Calculated properties

LDA gives Na$_2$KH$_3$ (space group Immm) a direction-averaged hole mass m$_h$ (harmonic mean) of 1.472 m_e, a Hill-averaged shear modulus G$_H$ of 14.89 GPa, a polycrystalline Young's modulus (Hill) of 36.32 GPa, a ν$_H$ of 0.220 and an isotropic aggregate V$_P$ of 5.202 km s⁻¹.

PBEsol gives AuTa$_4$ (space group I4/m) ((110) biaxial strain, ε = +2%) an electronic density of states near the Fermi level (within about 0.2 eV) of 0.879 states/eV per atom, an E(ε) − E(0) of 11.42 meV per atom and an average in-plane stress (σ$_{xx}$ + σ$_{yy}$)/2 (tensile > 0) of 5.104 GPa.

BLYP gives InHf (space group P2$_1$/m) an electronic density of states near the Fermi level (within about 0.2 eV) of 0.822 states/eV per atom and a mean Fermi velocity ⟨v$_F$⟩ of 3.992 10⁵ m/s.

HSE06 predicts that Al$_2$In$_2$NP$_3$ (space group Amm2) ((001) biaxial strain, ε = -1.5%) has an E(ε) − E(0) of 3.778 meV per atom and an average in-plane stress (σ$_{xx}$ + σ$_{yy}$)/2 (tensile > 0) of -2.000 GPa.